{"compound": "N on C's site near the interface of nitrided SiO2 on the polar faces of 4H-SiC", "system": "1.4 Å into the 4H-SiC from interface 1, the Si face, (0001), of 4H-SiC against nitrided SiO2", "method": "TASK", "remark": "one site in one model; the same calculation in HSE06 missed its lab check", "thermodynamic charge-state transition energy (+1/-1) measured from the valence band top of 4H-SiC [eV]": 2.80}